diffusion of the Co vacancy along the coincidence interface of B20 CoSi(001) with Ti(0001), 6:15 interface supercell, azimuthal rotation 0°, misfit strain of 3.4% and -0.5% taken up by Ti
functional: DFT-PBEsol
remark: the same calculation in r2SCAN missed its lab check; an idealized interface; metastable, as the host can rebuild around the defect; not relaxed in its magnetic state; the interface was relaxed in a higher electronic state
segregation energy relative to the same defect in bulk CoSi (negative = favourable): -0.41 eV